When TaMoCN [No. 156] is calculated with HSE06 hybrid DFT (remark: doubtful: it includes the strain energy of another functional's geometry), the formation energy is -0.47 eV atom⁻¹.